SG4 gives NiPdAuZn3 in I4/mmm (remark: doubtful: the cell and its end members may not have kept one structure) an E_mix (ref. NiAu2Zn3 and NiPd2Zn3, both P4/mmm) of -7.012 meV atom⁻¹.